- orthorhombic cesium potassium chloride CsK₂Cl₃ (space group Immm): PBEsol CBM effective mass 0.43 m_0
- Zn2GeTe4 (space group I-42m): r2SCAN CBM effective mass 0.47 m_0
- MgBeSnPbP4 (space group I-4): r2SCAN CBM effective mass 0.33 m_0
- monoclinic Mg₃Zn₃S₅Se (space group Cm): HSE06 CBM effective mass 0.22 m_0
- monoclinic LiPoO₂Br (space group P2₁/m): HSEsol CBM effective mass 0.97 m_0
- triclinic Re₂SSe₂Te (space group P-1): rVV10 CBM effective mass 1.39 m_0
- monoclinic strontium calcium oxide SrCa₃O₁₂ (space group C2): r2SCAN CBM effective mass 1.52 m_0
- monoclinic Sb₆S₄Te₅ (space group Cm), freestanding sheet, 1-layer: rVV10 CBM effective mass 0.13 m_0
- HfCrRuAl (space group F-43m): mBEEF (remark: doubtful) CBM effective mass 0.47 m_0
- Ba3La2Y2O9 (space group R3): r2SCAN CBM effective mass 0.57 m_0
- monoclinic hafnium sulfide HfS₂ (space group C2/m): optB88-vdW (remark: doubtful) CBM effective mass 0.53 m_0
- monoclinic silver lead bromide Ag₂PbBr₄ (space group C2/m): vdW-DF2 CBM effective mass 0.43 m_0
- monoclinic InGa₂P₂Sb (space group Cm): SCAN+rVV10 CBM effective mass 0.06 m_0
- monoclinic SrCF (space group C2/m): r²SCAN+rVV10 CBM effective mass 0.85 m_0
- rhombohedral SrCdAsI (space group R-3m): HSE12 CBM effective mass 0.17 m_0
- rhombohedral K₂BeGeCl₆ (space group R3): PBEsol CBM effective mass 0.86 m_0
- monoclinic zirconium molybdenum tungsten nitride Zr₆MoWN₁₂ (space group Cm): PBEsol CBM effective mass 0.88 m_0
- orthorhombic barium strontium bismuth sulfide Ba₃SrBi₂S (space group Immm): LDA CBM effective mass 0.20 m_0
- tetragonal Ca₆VS₇O (space group I4mm): HSE06 (remark: doubtful) CBM effective mass 5.33 m_0
- rhombohedral ScCuOS (space group R-3m): r2SCAN CBM effective mass 1.33 m_0
- Mg2Hg2Zn3CdS8 (space group Pm): PBEsol (remark: doubtful: it relaxed to a cell whose proportions differ from the given one's by over 8%) CBM effective mass 0.13 m_0
- orthorhombic magnesium tin oxide Mg₃Sn₅O₈ (space group Cmm2): r²SCAN+D3(BJ) CBM effective mass 0.54 m_0
- orthorhombic calcium lead sulfide CaPb₄S₅ (space group Immm): PBEsol CBM effective mass 0.25 m_0
- MgCdHg2S4 (space group I-42m): HSE06 CBM effective mass 0.16 m_0
- tetragonal Pb₂ClF₅ (space group I4mm): LDA CBM effective mass 0.49 m_0
- orthorhombic Ca₂Pb₄Te₂Se₃S (space group Pmmm): r²SCAN-L CBM effective mass 0.23 m_0
- CsCdBiBr6 (space group P312): PBEsol (remark: doubtful) CBM effective mass 0.90 m_0
- orthorhombic In₃GaP₃Sb (space group Amm2): r²SCAN+SOC CBM effective mass 0.06 m_0
- Al4SeS5 (space group Cm): r²SCAN+D3(BJ) CBM effective mass 0.57 m_0
- Nb3Ni5Sb5 (space group C2): HISS+SOC (remark: doubtful) CBM effective mass 0.79 m_0
- triclinic Sb₆Se₄S₂Te₃ (space group P-1): HSE06+D3 CBM effective mass 0.16 m_0
- MgCu2SiS2Se2 (space group Fmm2): PBEsol CBM effective mass 0.18 m_0